First-principles data

cubic scandium vanadium oxide Sc$_3$VO$_6$ [Ia$\bar{3}$, No. 206]
functional: DFT (r2SCAN)
density: 4.07 g/cc
energy above the convex hull of competing phases: 21 meV per atom
cohesion energy: 6.91 eV atom⁻¹

BaLa2Te4 [I-42d]
functional: r²SCAN+rVV10
incompressibility: 47 GPa